Simulation summary

* rhombohedral Sm2CuCoO6 (R-3, No. 148): r²SCAN (remark: 4f moments left out) largest atomic moment 0.85 μB, magnetisation 0.22 T, lead of parallel spins over the best other order 48 meV per magnetic atom
* trigonal Rb2Bi2Al2O7 (P-3m1, No. 164): r²SCAN magnetic moment 0.00 μB/atom
* TiNb2Re (Fm-3m): r²SCAN magnetic moment 0.00 μB/atom
* Ga2TeSe4 (I4/m): r²SCAN+rVV10 computed band gap 1.73 eV
* orthorhombic Rb3TaO4 (Pmn21, No. 31): r²SCAN+rVV10 magnetic moment 0.00 μB/atom
* cubic LiYPb (F-43m, No. 216): r²SCAN computed band gap 0.00 eV
* orthorhombic La3O3(BO3) (Cmc21, No. 36): r²SCAN, for one domain at 0 K size of the longitudinal piezoelectric coefficient d along c 0.2 pC/N
* trigonal Bi2Sn2PoTe4 (P-3m1, No. 164): optB86b-vdW density 7.46 g/cm³, energy above competing phases 23 meV/atom
* rhombohedral Zr2In2Pb5C (R-3m, No. 166): r²SCAN formation energy -0.30 eV/atom
* orthorhombic LiCaGa (Pnma, No. 62): GGA-PBEsol volume 22.0 Å³/atom
* tetragonal PbICl (P4/nmm, No. 129): r²SCAN+rVV10 (remark: without LO-TO splitting) highest zone-center phonon 217 cm-1
* MgSi2O5 (Ccc2): r²SCAN volume 14.4 Å³/atom
* monoclinic Cs4W3Mo3O20 (C2, No. 5): r²SCAN static dielectric constant 7.1
* rhombohedral HgTiO3 (R3c, No. 161): r²SCAN magnetic moment 0.00 μB/atom
* orthorhombic Co2CuGa2Ge (Cmmm, No. 65): r²SCAN largest atomic moment 0.89 μB, magnetisation 0.00 T, size of the spin polarisation at Fermi level 0.0 %, lead of parallel spins over the best other order -1 meV per magnetic atom
* tetragonal BaRu2P2 (I4/mmm, No. 139): GGA-PBEsol resistivity at 300 K 19.6 μΩ cm
* cubic KN3 (Pa-3, No. 205): r²SCAN+rVV10 shear modulus 4.7 GPa, Young's modulus 13 GPa
* orthorhombic BiMoSbO6 (Pca21, No. 29): HSE computed least direct gap 2.85 eV, computed band gap with spin-orbit coupling 2.72 eV
* tetragonal SrRu2P2 (I4/mmm, No. 139): r²SCAN density 6.33 g/cm³, energy above competing phases -217 meV/atom, states at Fermi level 0.31 per eV per atom
* orthorhombic RbVB2O6 (Pna21, No. 33): r²SCAN volume 13.2 Å³/atom
* monoclinic LiBeCl3 (C2/m, No. 12): r²SCAN+rVV10 computed band gap 6.82 eV
* tetragonal Nb2GeH2 (I4/mmm, No. 139): anisotropic Eliashberg theory in PBEsol superconducting temperature by anisotropic Eliashberg theory 4.9 K
* hexagonal Ti3Mo2Si3N (P63/mcm, No. 193): r²SCAN volume 13.4 Å³/atom
* CsInSe2 (I4/mcm): r²SCAN+rVV10 formation energy -1.13 eV/atom